Within r²SCAN, an O atom (bonded to 3 Ga; 2.79 Å from the defect) at an O vacancy holding two H (charge 0; as two H on metals; the missing O was bonded to 3 Ga; nearest metals Ga at 1.9 Å, Ga at 2.1 Å, Ga at 2.6 Å, Ga at 3.0 Å and Ga at 3.4 Å) in amorphous Ga-Zn oxide (Ga:Zn = 5:1) (remark: such values missed their lab check; a learned potential made the glass) is found to have a ¹⁷O quadrupolar coupling constant C_Q of 4.83 MHz and an electric-field-gradient (EFG) asymmetry η of 0.62. Within LAK on r²SCAN geometries, an O atom (bonded to 4 In; 3.02 Å from the defect) at an O vacancy holding one H (charge +1; as H on metal; the missing O was bonded to 4 In; nearest metals In at 2.1 Å, In at 2.2 Å, In at 2.2 Å, In at 2.4 Å and In at 3.8 Å) in amorphous In-Zn-O with In:Zn = 5:1 (remark: such values missed their lab check; a learned potential made the glass; includes a lasting rearrangement of the glass) is found to have a ¹⁷O quadrupolar coupling constant C_Q of 1.96 MHz. Within r²SCAN, an O atom (bonded to 2 In and 2 Zn; 3.17 Å from the defect) at an O vacancy holding one H (charge +1; as H on metal; the missing O was bonded to 2 In and 2 Zn; nearest metals Zn at 2.0 Å, In at 2.2 Å, Zn at 2.3 Å, In at 2.4 Å and In at 2.8 Å) in amorphous In-Zn-O with In:Zn = 1:5 (remark: such values missed their lab check; a learned potential made the glass) is found to have a ¹⁷O quadrupolar coupling constant C_Q of -2.51 MHz and an electric-field-gradient (EFG) asymmetry η of 0.61. Within HSE06 on r²SCAN geometries, an O atom (bonded to 3 In and 1 Zn; 3.00 Å from the defect) at an O vacancy holding two H (charge 0; as two H on metals; the missing O was bonded to 1 In and 3 Zn; nearest metals Zn at 1.8 Å, In at 1.8 Å, Zn at 2.2 Å, Zn at 2.7 Å and In at 3.2 Å) in amorphous In-Zn-O with In:Zn = 1:2 (remark: such values missed their lab check; a learned potential made the glass) is found to have a ¹⁷O quadrupolar coupling constant C_Q of 2.11 MHz. An O atom (bonded to 1 In and 2 Ga; 2.81 Å from the defect) at an O vacancy holding one H (charge -1; as H on metal; the missing O was bonded to 1 In and 2 Ga; nearest metals In at 1.8 Å, Ga at 2.0 Å, Ga at 2.2 Å, Ga at 3.3 Å and Ga at 3.5 Å) in amorphous In-Ga-O with In:Ga = 1:5 was studied in r²SCAN (remark: such values missed their lab check; a learned potential made the glass; metals trap two of the electrons, and in HSE06 such forms are almost never as stable as charge +1), where its ¹⁷O quadrupolar coupling constant C_Q equals 4.54 MHz and its electric-field-gradient (EFG) asymmetry η equals 0.21. Within HSE06 on r²SCAN geometries, an O atom (bonded to 3 Ga; 3.53 Å from the defect) at interstitial H (charge -1; as a hydroxyl; nearest metals Ga at 2.3 Å, Zn at 2.6 Å, Zn at 2.7 Å, Ga at 2.7 Å and Ga at 3.4 Å) in amorphous Ga-Zn-O with Ga:Zn = 1:5 (remark: such values missed their lab check; a learned potential made the glass; metals trap two of the electrons, and in HSE06 such forms are almost never as stable as charge +1) is found to have a ¹⁷O quadrupolar coupling constant C_Q of 5.25 MHz. Within HSE06 on r²SCAN geometries, an O atom (bonded to 3 Ga; 3.03 Å from the defect) at interstitial H (charge -1; as a hydroxyl; nearest metals Ga at 2.4 Å, Ga at 2.5 Å, Ga at 2.6 Å, Ga at 2.8 Å and Zn at 3.0 Å) in amorphous Ga-Zn-O with Ga:Zn = 2:1 (remark: such values missed their lab check; a learned potential made the glass; metals trap two of the electrons; includes a lasting rearrangement of the glass) is found to have a ¹⁷O quadrupolar coupling constant C_Q of 6.03 MHz. An O atom (bonded to 2 Ga and 1 Zn; 3.50 Å from the defect) at an O vacancy (charge +2; the missing O was bonded to 1 Ga and 3 Zn; nearest metals Ga at 2.1 Å, Zn at 2.2 Å, Zn at 2.3 Å, Zn at 2.4 Å and Zn at 3.7 Å) in amorphous Ga-Zn-O with Ga:Zn = 1:1 was studied in LAK on r²SCAN geometries (remark: such values missed their lab check; a learned potential made the glass; the sign means little, as η is near 1), where its ¹⁷O quadrupolar coupling constant C_Q equals -3.63 MHz.